Calculated properties

| compound | symmetry | system | functional | remark | result |
|---|---|---|---|---|---|
| gaseous Sb(OEt)2 | - | name: diethoxoantimony | binary-encounter-Bethe (BEB) theory on Hartree-Fock orbitals with an ωB97M-V threshold | not checked against measurements | electron-impact TICS at 8 eV 0.104 Å²; electron-impact TICS at 10 eV 0.471 Å²; electron-impact TICS at 12 eV 0.887 Å²; electron-impact TICS at 15 eV 2.33 Å²; electron-impact TICS at 20 eV 5.90 Å²; electron-impact TICS at 30 eV 11.5 Å² |
| polar Pca2₁ phase of HfO$_{2}$ with 6.25 cat.% Ni and compensating vacancies on 3.12% of O sites | - | zero external stress, random alloy modelled by one Hf$_{30}$Ni$_{2}$O$_{62}$ SQS | DFT (PBEsol) | - | mean static k value at fixed strain 21.8; static dielectric constant along the long a axis at fixed strain 19.6; κ along b (static, fixed strain) 23.0; static relative permittivity ε$_{r}$ along the polar c-axis at constant strain 22.9 |
| reaction Mo((CH3)3CN)2(N(CH3)2)2(g) + 9 H2(g) → Mo(s) + 2 N2(g) + 12 CH4(g) | - | - | optB88-vdW//rev-vdW-DF2 | this method missed its lab check, putting depositions too far uphill | electronic contribution to the reaction energy -7.03 eV; free energy of reaction, ΔG$_{r}$, at 200 °C and a partial pressure of 1 bar for each gas -9.54 eV; free energy of reaction, ΔG$_{r}$, at 300 °C and a partial pressure of 1 bar for each gas -10.22 eV; free energy of reaction, ΔG$_{r}$, at 400 °C and a partial pressure of 1 bar for each gas -10.85 eV |
| gallium monophosphide | - | vacant gallium site, charge -1, spin 1, about C3v symmetry, nucleus: Ga with 4 P at 2.36 to 2.37 Å, 4.61 Å from the atom with the most spin, mean of 3 alike | HSE06 hybrid DFT | the isotropic part lacks core polarization | isotropic hyperfine parameter a(⁶⁹Ga) -5.05 MHz; axial hyperfine coupling constant b of ⁶⁹Ga (with A∥ = a + 2b) -0.13 MHz |
| SiMe3(OMe) adsorbed on TiN(111), with a full layer of NH in the places of the next N | - | non-dissociative adsorption, θ = 1.08 nm⁻² | rev-vdW-DF2 | not checked against measurements; an idealized termination | energy of adsorption, negative when adsorption is favorable -0.46 eV |
| amorphous SiO$_{2}$ with a methylated surface, used as a model of SiOCH, having 2.8 Si-CH$_{3}$ and 1.4 OH per square nanometer | - | reaction O-H* + AlMe2(OiPr) → O-AlMe(OiPr)* + CH4 (AlMe2(OiPr) = isopropoxodimethylaluminium), A = 1.45 nm² per cell | rev-vdW-DF2//r²SCAN+rVV10 | not checked against measurements; one patch of a glass that a learned potential made; the slab may have a lower form | ΔE$_{rxn}$ (separated reactants → adsorbed products) -2.32 eV; net reaction energy with reactants and products at infinite separation -2.16 eV; desorption energy of the gaseous by-product 0.16 eV |
| amorphous In-Zn oxide (In:Zn = 1:3) | - | O atom (bonded to 3 In and 2 Zn; to 2 In and 2 Zn without the defect; 3.94 Å from the defect) at interstitial H (charge +1; as a hydroxyl; nearest metals Zn at 2.3 Å, In at 2.5 Å, Zn at 2.7 Å, Zn at 2.7 Å and Zn at 2.8 Å) | LAK on r²SCAN geometries | such values missed their lab check; a learned potential made the glass; includes a lasting rearrangement of the glass | nuclear quadrupole coupling constant C_Q of ¹⁷O -1.40 MHz |
| amorphous In-Ga-Zn-O (In:Ga:Zn = 1:1:2) | - | H atom (neighbours Zn at 1.70 Å (which has 3 O), In at 1.85 Å (5 O); nearest O at 2.60 and 2.61 Å; H at 2.23 Å) at an O vacancy holding two H (charge 0; as two H on metals; the missing O was bonded to 2 In and 2 Zn; nearest metals Zn at 2.1 Å, Zn at 2.2 Å, In at 2.2 Å, In at 2.5 Å and Zn at 3.5 Å) | r2SCAN meta-GGA | such values missed their lab check, which had only other elements; a learned potential made the glass | C_Q (e²qQ/h) of ²H 0.068 MHz; asymmetry parameter of the nuclear quadrupole interaction 0.18 |
| gas-phase reaction SnH3(NiPr2) → SnH2 + HNiPr2 | - | - | transition-state theory on ωB97M(2)//PBE0-D3(BJ) | not checked against measurements | log10 k∞ (s⁻¹) at 200 °C -7.3; log10 k∞ (s⁻¹) at 300 °C -3.7; log10 k∞ (s⁻¹) at 400 °C -1.1 |
| hafnium monosilicide | Pnma, No. 62 | (210) facet, outer planes as cut: Hf2/Hf2/Si2/Si2 at depths of 0.0/0.5/0.7/2.4 Å, axes: 6.9 × 3.8 × 5.2 Å | rev-vdW-DF2 | not checked against measurements | work function Φ 3.71 eV |
| amorphous Cu65Al35 | - | melt-quenched | DFT (PBEsol) | one sample is partly crystalline; a learned potential made the glass | electronic DOS N(ε$_{F}$) per atom 0.23 states/(eV atom) |
| dissociative electron attachment to gas-phase HfCl$_{2}$(OH) producing HfCl$_{2}$⁻ and OH | - | - | B2GP-PLYP-D3(BJ)//ωB97X-D3(BJ) | not checked against measurements | thermochemical threshold at 0 K 4.38 eV |
| 2H-WSe$_{2}$ (monolayer, free-standing), defect: CO_Se | - | - | r²SCAN+rVV10 | a lower bound, as the guest's own compounds aren't counted; not checked against measurements | neutral-defect formation energy (tungsten-rich, C from graphite, O from gaseous O$_{2}$) 0.06 eV; neutral-defect formation energy (selenium-rich, C from graphite, O from gaseous O$_{2}$) 0.87 eV |
| H-atom loss on electron ionization of gaseous HONO (products: NO$_{2}$⁺ + H + 2 e⁻) | - | parent molecule: nitrous acid | CCSD(T)//ωB97X-D3(BJ) | - | thermochemical threshold at 0 K 12.87 eV |
| oxygen vacancy (V_O) in amorphous gallium zinc oxide with Ga:Zn = 2:1 | - | - | r2SCAN meta-GGA | a learned potential made the glass; not checked against measurements | site-to-site standard deviation of the minimum single-hop vacancy migration barrier, q = +2 0.53 eV |
| amorphous carbon-doped silicon oxide (SiCOH) with a methyl/Si molar ratio of two thirds (represented by Si$_{27}$C$_{18}$O$_{45}$H$_{54}$) | - | reaction Si-O + HCl → Si-Cl + H-O of one molecule with one Si-O bond, scission of one 1.63 Å bond chosen for its low-lying transition state, with 3 O and 1 C around the attacked silicon and 2 Si subtending 140° at the leaving oxygen | transition-state theory on r²SCAN+rVV10 | not checked against measurements; the glass is a bond-switching model; may be several orders of magnitude too high; rough, as the saddle's unstable mode wasn't resolved; no tunnelling or back reaction | intrinsic rate constant at 25 °C with the molecule in place at the bond (log10 of the value in s⁻¹) -9.8; decadic logarithm of the rate in s⁻¹, normalised per bond, with the dissolved molecules in equilibrium with 1 bar of gas at 25 °C -10.6 |